DFT results

At the r2SCAN+rVV10 level, Mg<sub>3</sub>GeTe<sub>4</sub> (I-42m, #121) shows a reciprocal of the direction-averaged inverse hole effective mass of 0.638 m₀.

At the PBEsol level, tetragonal RbK2TeF (P4/mmm, no. 123) shows a reciprocal of the direction-averaged inverse hole effective mass of 0.604 m₀, a Voigt–Reuss–Hill shear modulus of 14.02 GPa, a VRH-averaged elastic modulus E of 34.62 GPa, a c<sub>11</sub> of 42.13 GPa and a c<sub>12</sub> of 13.82 GPa.

According to r²SCAN, CdSnO3 (R-3c) has a reciprocal of the direction-averaged inverse hole effective mass of 2.107 m₀ and a relative energy E<sub>rel</sub> (reference: R-3 structure) of 24.44 meV per atom.

According to MS1, potassium gold hydride (K<sub>2</sub>AuH) (R-3m, #166) has a reciprocal of the direction-averaged inverse hole effective mass of 1.977 m₀.

At the r²SCAN level, gold strontium tin chloride (Au<sub>2</sub>SrSnCl<sub>6</sub>) (R-3, #148) shows a reciprocal of the direction-averaged inverse hole effective mass of 2.463 m₀ and a largest normal-mode wavenumber at the simulation cell's Brillouin-zone center of 237.6 1/cm.

At the PBEsol level, CdZn4S5 (R3m) shows a reciprocal of the direction-averaged inverse hole effective mass of 0.482 m₀, a Voigt–Reuss–Hill shear modulus of 29.57 GPa, a VRH-averaged elastic modulus E of 78.27 GPa, a c<sub>11</sub> of 119.0 GPa and a c<sub>12</sub> of 51.87 GPa.

According to r²SCAN, barium calcium cadmium oxide (BaCaCdO<sub>3</sub>) (Cmcm, #63) has a reciprocal of the direction-averaged inverse hole effective mass of 1.911 m₀.

According to vdW-DF3-opt2, RbCaCO3F (P-6m2) (remark: doubtful) has a reciprocal of the direction-averaged inverse hole effective mass of 1.546 m₀.